First-principles data

Task: estimate the DFT (r2SCAN) result for CaMnFeHfO6 [#4].
Answer: volume 10.8 Å³ per atom

Q: What does DFT (r2SCAN) give for CdZn4Te5 [I-4m2]?
A: The density is 5.63 g/cm³, the energy above competing phases is 8 meV/atom and the cohesive energy is 2.39 eV/atom.